First-principles data

## B2 CsCl
r²SCAN+rVV10 results
position of the hole polaron level relative to the valence band edge: 2.67 eV
EST (hole): 0.84 eV

## KRb4F5 (space group No. 87)
r2SCAN results
position of the hole polaron level relative to the valence band edge: 4.32 eV
EST (hole): 1.22 eV

## scheelite ZrGeO4
r2SCAN results
position of the hole polaron level relative to the valence band edge: 1.47 eV
EST (hole): 0.47 eV

## Na4Ru(NO2)6·H2O (space group No. 15)
r2SCAN results
position of the hole polaron level relative to the valence band edge: 1.75 eV
EST (hole): 0.68 eV

## scheelite-type VErO4
r2SCAN results
position of the hole polaron level relative to the valence band edge: 1.05 eV
EST (hole): 0.28 eV

## glaserite-type K3NaSe2O8
r2SCAN results
position of the hole polaron level relative to the valence band edge: 3.21 eV
EST (hole): 1.16 eV

## BaCa(CO3)2 (space group P21/m)
r2SCAN results
position of the hole polaron level relative to the valence band edge: 2.10 eV
EST (hole): 0.84 eV

## SnLi2F6 (space group No. 136)
r2SCAN results
position of the hole polaron level relative to the valence band edge: 4.05 eV
EST (hole): 1.61 eV

## SnCdF6 (space group No. 148)
r2SCAN results
position of the hole polaron level relative to the valence band edge: 3.76 eV
EST (hole): 1.47 eV

## double perovskite HoNaCs2Cl6
r²SCAN+rVV10 results
position of the hole polaron level relative to the valence band edge: 2.89 eV
EST (hole): 0.95 eV

## SrRbCl3 (space group No. 62)
r²SCAN+rVV10 results
position of the hole polaron level relative to the valence band edge: 3.16 eV
EST (hole): 1.21 eV
hole hopping activation energy Ea: 0.27 eV

## InCdBr3 (space group No. 62)
r²SCAN+rVV10 results
position of the hole polaron level relative to the valence band edge: 1.30 eV
EST (hole): 0.37 eV